Calculated properties

When a wurtzite AlN(0001) capacitor with short-circuited Al(110) electrodes (thickness = 8 cation planes, misfit strain applied to the fcc Al electrodes, abrupt interfaces and a single domain assumed) is calculated with r2SCAN+rVV10 (remark: the same calculation in HSE06 missed its lab check), the EC − EF at the interface that the polarisation points away from is 2.43 eV, the electron barrier height for polarization directed toward the interface is 2.47 eV, the hole Schottky barrier height with polarization pointing away from the interface is 2.49 eV and the depth of the valence-band maximum below the electrode Fermi level (P toward the interface) is 2.45 eV.
When the short-circuited Mo(110)/Pca2_1-Hf0.5Zr0.5O2(001)/Mo(110) heterostructure (8-cation-layer monodomain film, cation-ordered, sharp interfaces, bcc Mo electrodes strained to the film lattice, 1/2 excess H per terminal cation at the top interface, P referenced to cubic fluorite and directed toward the top electrode) is calculated with TASK on r2SCAN+rVV10 geometries (remark: the same calculation in HSE06 missed its lab check), the EC − EF at the interface that the polarisation points away from is 2.02 eV, the electron barrier height for polarization directed toward the interface is 2.16 eV, the hole Schottky barrier height with polarization pointing away from the interface is 3.32 eV and the depth of the valence-band maximum below the electrode Fermi level (P toward the interface) is 3.19 eV.